Calculated properties

[HSE06 ΔSCF on r2SCAN+rVV10 geometries] amorphous HfO₂ surface at a coverage of 6.7 OH per nm², I atom (bonded to Ti, and to Hf of the surface) of intact adsorbed TiI4, adsorbate coverage of 0.84 per nm² (remark: its lab check passed, but had no case like this; one small patch, and a learned potential made the glass): core-level I 3d5/2 binding energy (from the vacuum level of the adsorbate-free surface, calibrated to one measured line) = 623.51 eV